First-principles data

According to LAK on r²SCAN geometries, an O atom (neighbours Ga at 1.85 Å (which has 5 O), Zn at 2.07 Å (5 O), In at 2.12 Å (6 O); H at 2.16 Å; 2.16 Å from the defect) at interstitial H (charge 0; as H on metal; nearest metals Zn at 1.8 Å, Ga at 2.2 Å, Zn at 2.4 Å, Zn at 2.6 Å and Ga at 2.7 Å) in a-InGaZnO$_{4}$ model prepared by cooling at 3 K/ps (remark: a learned potential made the glass; this form is never the stable one in HSE06) has a net s spin on the atom (in its PAW sphere) of 0.005 electrons and a net p spin on the atom (in its PAW sphere) of 0.151 electrons.
According to r2SCAN, an H atom (neighbours Ga at 1.60 Å (which has 3 O), Ga at 2.00 Å (3 O); nearest O at 2.62 and 2.83 Å) at an O vacancy holding one H (charge 0; as H on metal; the missing O was bonded to 3 Ga; nearest metals Ga at 1.6 Å, Ga at 2.1 Å, Ga at 2.1 Å, Zn at 3.4 Å and Ga at 3.5 Å) in amorphous gallium zinc oxide with an atomic Ga:Zn ratio of 2:1 (remark: a learned potential made the glass; this form is never the stable one in HSE06) has a net s spin on the atom (in its PAW sphere) of 0.019 electrons.